Simulation summary

We ran LAK on r²SCAN geometries on an O atom (bonded to 3 In and 1 Zn; 2.68 Å from the defect) at an O vacancy (charge 0; the missing O was bonded to 2 In and 1 Ga; nearest metals In at 1.7 Å, In at 1.9 Å, Ga at 2.6 Å, Ga at 3.1 Å and Ga at 3.4 Å) in amorphous indium gallium zinc oxide with an atomic ratio of In:Ga:Zn = 3:2:1 (remark: such values missed their lab check; a learned potential made the glass) and found that its quadrupole coupling C_Q of ¹⁷O is -2.19 MHz.

When an O atom (bonded to 2 In and 1 Ga at 1.85 to 2.10 Å) in non-crystalline In-Ga oxide of metal composition In:Ga = 1:1 (sample 7, generated by quenching, no defect introduced) is calculated with HSE06 on r²SCAN geometries (remark: such values missed their lab check; a learned potential made the glass), the quadrupole coupling C_Q of ¹⁷O is 4.35 MHz.

We ran HSE06 on r²SCAN geometries on an O atom (bonded to 1 In, 1 Ga and 2 Zn at 1.91 to 2.39 Å) in amorphous indium gallium zinc oxide with an atomic ratio of In:Ga:Zn = 1:2:1 (sample 5, generated by quenching, no defect introduced) (remark: such values missed their lab check; a learned potential made the glass) and found that its quadrupole coupling C_Q of ¹⁷O is 4.82 MHz.

We ran LAK on r²SCAN geometries on an O atom (bonded to 2 In and 1 Zn; to 3 In and 1 Zn without the defect; 2.92 Å from the defect) at interstitial H (charge -1; as H on metal; nearest metals Zn at 1.7 Å, In at 2.2 Å, In at 2.4 Å, Zn at 3.1 Å and In at 3.1 Å) in non-crystalline In-Zn oxide of metal composition In:Zn = 5:1 (remark: such values missed their lab check; a learned potential made the glass; usually not the lowest form at this charge; includes a lasting rearrangement of the glass; the sign means little, as η is near 1) and found that its quadrupole coupling C_Q of ¹⁷O is 4.72 MHz.

When an O atom (bonded to 3 Ga; 3.10 Å from the defect) at an O vacancy with one H 3.0 Å away (charge -1; as H on metal; the missing O was bonded to 3 Ga; the metals nearest to the vacant site are Ga at 1.0 Å, Ga at 1.8 Å, Ga at 2.5 Å, Ga at 3.0 Å and Ga at 3.2 Å) in non-crystalline Ga2O3 is calculated with r2SCAN (remark: such values missed their lab check; a learned potential made the glass; metals trap two of the electrons; includes a lasting rearrangement of the glass), the quadrupole coupling C_Q of ¹⁷O is 3.45 MHz and the field-gradient asymmetry η is 0.49.

When an O atom (bonded to 1 In, 2 Ga and 1 Zn; 3.53 Å from the defect) at an O vacancy (charge 0; the missing O was bonded to 1 In, 1 Ga and 2 Zn; nearest metals Zn at 1.6 Å, Zn at 1.6 Å, In at 2.0 Å, Ga at 2.3 Å and Zn at 3.3 Å) in amorphous indium gallium zinc oxide with an atomic ratio of In:Ga:Zn = 2:1:3 is calculated with HSE06 on r²SCAN geometries (remark: such values missed their lab check; a learned potential made the glass; the sign means little, as η is near 1), the quadrupole coupling C_Q of ¹⁷O is 2.27 MHz.

When an O atom (bonded to 1 In, 1 Ga and 1 Zn; to 1 In, 1 Ga and 2 Zn without the defect; 2.56 Å from the defect) at interstitial H (charge -1; as H on metal; nearest metals In at 1.8 Å, In at 1.9 Å, Zn at 2.7 Å, Zn at 3.0 Å and In at 3.2 Å) in amorphous In-Ga-Zn oxide (In:Ga:Zn = 2:1:1) is calculated with r2SCAN (remark: such values missed their lab check; a learned potential made the glass; usually not the lowest form at this charge), the quadrupole coupling C_Q of ¹⁷O is 5.24 MHz and the field-gradient asymmetry η is 0.35.

We ran r2SCAN on an O atom (bonded to 1 In and 2 Ga; 3.84 Å from the defect) at interstitial H (charge -1; as a hydroxyl; nearest metals Zn at 2.5 Å, Zn at 2.6 Å, In at 2.8 Å, Ga at 2.9 Å and Zn at 3.1 Å) in low-density non-crystalline InGaZnO4 (mass density 5.24 g/cm³) (remark: such values missed their lab check; a learned potential made the glass; the structure isn't a minimum in HSE06; metals trap two of the electrons, and in HSE06 such forms are almost never as stable as charge +1; the sign means little, as η is near 1) and found that its quadrupole coupling C_Q of ¹⁷O is 4.54 MHz and its field-gradient asymmetry η is 0.92.